Simulation summary

[PET-MAD-S 1.6 (machine-learned potential)] CuIn₅ in No. 123, under biaxial strain of -3% in the (100) plane: energy relative to the unstrained cell = 4.609 meV/atom, mean in-plane stress, positive in tension = -1.041 GPa
[GGA-PBEsol] CsAs4N3O6 in P6/mmm, +1.8% shear strain between [1-100] and [11-20]: energy relative to the unstrained cell = 0.651 meV/atom, shear stress = 0.659 GPa
[GGA-PBEsol] Mn2Al3Ga3 in C222, +1.2% biaxial strain in the (001) plane (remark: doubtful): energy relative to the unstrained cell = 2.897 meV/atom
[GAM] SrNiMnGe₂ in No. 119, under biaxial strain of -1% in the (110) plane (remark: doubtful): energy relative to the unstrained cell = 1.894 meV/atom, mean in-plane stress, positive in tension = -1.239 GPa
[PET-MAD-S 1.6 (machine-learned potential)] ordered Zr₀.₅Ti₀.₅Ge₀.₅Si₁.₅ in No. 5, uniaxial strain ε = +3.6% along [001]: energy relative to the unstrained cell = 14.41 meV/atom, uniaxial stress, positive in tension = 7.907 GPa